A (100)-oriented film of CrCo₅ (about 7 Å thick ({110} on the underlying cubic axes), with Mn for the outermost Co) was studied in LDA (remark: doubtful), where its near-Fermi-level density of states (DOS, window half-width ≈ 0.2 eV) equals 1.490 states/eV per atom, its spin polarization near the Fermi level equals -17.07 % and its largest local spin magnetic moment μ_spin equals 3.127 Bohr magnetons.

Within PBEsol, a neutral Ru-on-Ta antisite in Hf3TaRu2 (P4/mmm) (24-atom cell) is found to have a near-Fermi-level density of states (DOS, window half-width ≈ 0.4 eV) of 0.638 states/eV per atom.